Crystal; Symmetry; System; Method; Remark; Result; experiment
SnCdZn3Ag3; No. 25; Sb on the Sn site (SbSn), 1 out of 4; DFT (LDA); doubtful: it includes the strain energy of another functional's geometry; substitution energy 0.34 eV; -
2H-VS2; -; two-dimensional crystal, 2L; PBE+D3(BJ); -; work function 5.97 eV; -
ZnGeN2; P3m1; (11-20) surface, 4.8 Å film; DFT-PBEsol; -; ionization potential 5.67 eV; -
Ru4GeSi3; No. 146; neutral interstitial H atom (H_i), 32-atom host supercell, chemical potentials taken from the elemental phases; PET-MAD-S 1.6 (machine-learned potential); -; defect formation energy 0.40 eV; -
Cd3TeSe2; No. 36; -; DFT-PBE; -; volume 31.9 Å³ per atom; -
β-Sn; I41/amd; (110) surface, 6.2 Å film; DFT-PBE; -; density of states within about 0.2 eV of the Fermi level 0.943 states/eV per atom; -
HgCd3Se2S2; No. 6; -; PET-MAD-S 1.6+D3(BJ) (machine-learned potential); -; volume 26.8 Å³ per atom; -
PbSi4C5; R3m; neutral Si vacancy (site 2 of 4), 30-atom cell, from the pure elements; DFT-PBE; -; defect formation energy 6.51 eV; -
AlBN2(11-20) surface; No. 156; 7.1 Å slab; r²SCAN+rVV10; doubtful: it includes the strain energy of another functional's geometry; surface energy 1.44 J/m²; -
orthorhombic CaH2(010) surface; -; 3.5 Å slab; SCAN; doubtful: it includes the strain energy of another functional's geometry; surface energy 0.62 J/m²; -
MoNbSSe3; No. 156; neutral Nb vacancy (VNb), 24-atom host supercell, chemical potentials taken from the elemental phases; optB88-vdW; doubtful: it includes the strain energy of another functional's geometry; defect formation energy 3.51 eV; -
ZrHfO4; No. 7; Cu on the Zr site (CuZr), 1 out of 4; DFT-PBEsol; -; substitution energy 11.65 eV; -
Si3GeSn2(100) surface; No. 119; H-terminated 6.2 Å slab; PBE0@PBE; -; calculated band gap 2.34 eV; -
Ga2AlP3O12; No. 5; -; DFT-PBE; -; volume 13.6 Å³ per atom; -
rhombohedral Bi2Se3; -; -; PBE+D3(BJ); -; "lattice constant a 4.141 Å; lattice constant c 28.37 Å; density 7.743 g/cm³; mean distance to the nearest neighbour 2.903 Å; mean spacing of the layers 9.455 Å"; a = 4.138, c = 28.64 Å, density = 7.4 g/cm³ (trigonal)
AlInO3; No. 161; Ge on the Al site (GeAl), 1 out of 8; DFT (LDA); -; "calculated widest gap near the Fermi level 1.919 eV; calculated gap between filled and empty levels 0.000 eV"; -
AgBiOCl2; Cmcm; sheet, 2 layers; DFT (LDA); doubtful: the cells may differ in a second way, such as a distortion that only some of them made, so their differences needn't come from the stated change; ionization potential 4.87 eV; -
CrO3; Ama2; neutral O vacancy (site 2 of 3), 32-atom cell, O-rich; DFT (LDA); doubtful: it includes the strain energy of another functional's geometry; defect formation energy 1.36 eV; -
Zn3MgS2Se2(11-20) surface; No. 156; 8.0 Å slab; PW91; -; ionization potential 6.06 eV; -
SiO2; -; (100)-oriented film, ca. 8 Å thick, outermost oxygen exchanged for selenium; DFT-PBEsol; -; density of states within about 0.2 eV of the Fermi level 0.083 states/eV per atom; -
Ta3Zr2; No. 166; -; DFT (LDA); -; density of states within about 0.2 eV of the Fermi level 1.663 states/eV per atom; -
NiFeSi2(100) surface; No. 4; 4.5 Å slab; DFT-PBE; doubtful; electron affinity 4.81 eV; -
GaAl5N6; Cm; -; DFT-PBE; -; "lattice constant a 11.49 Å; lattice constant b 3.143 Å; lattice constant c 7.432 Å; β of the conventional cell 104.7 °"; -
Ga2CuSiN4; No. 187; -; PET-OMAD-S (machine-learned potential); -; volume 10.3 Å³ per atom; -
GeSi2N4; No. 11; O on the N site (ON) (site 3 of 4), 1 out of 16; DFT-HSE06; -; "calculated widest gap near the Fermi level 2.389 eV; calculated gap between filled and empty levels 1.408 eV; net spin moment of the cell 0.998 μB; largest spin moment on one atom 0.345 μB"; -
LuYN2(110) surface; No. 123; 9.5 Å slab; DFT-HSE06; -; calculated band gap 1.14 eV; -
AlInPAs; No. 156; neutral In vacancy (VIn), 36 atoms per supercell; DFT-PBE; doubtful; "net spin moment of the cell 0.499 μB; largest spin moment on one atom 0.102 μB"; -
anatase TiO2(100) surface; No. 141; 3.8 Å slab; SevenNet-0 (machine-learned potential); -; surface energy 0.44 J/m²; TiO2 (anatase, I41/amd): mean surface energy = 0.7 J/m²
AgLi3PCl(11-20) surface; No. 160; 3.5 Å slab; HSE06@PBE; -; calculated smallest direct gap 2.302 eV; -
half-Heusler BiCuMg(110) surface; -; 4.5 Å slab; DFT-PBEsol; -; "mean distance to the nearest neighbour 2.600 Å; distance between the film's outermost nuclei 2.460 Å; shortest distance between two atoms 2.542 Å"; -
Si3CGe2(11-20) surface; No. 156; 5.5 Å slab; PET-OMat-S (machine-learned potential); -; surface energy 0.69 J/m²; -
Sb2Te3; -; two-dimensional crystal; AM05; -; electron affinity 4.31 eV; -